1. α-cristobalite SiO2(101) with 4.9 single silanols per nm², C atom (in a molecule with no bond to the surface; bonded to 3 H and C; one of 2 alike) of intact adsorbed acetylacetone (enol), coverage 0.61 per nm²: PBEsol ΔSCF on r2SCAN+rVV10 geometries (remark: its lab check passed, but had no case like this) core-level C 1s binding energy (from the vacuum level of the adsorbate-free surface, calibrated to one measured line) 290.80 eV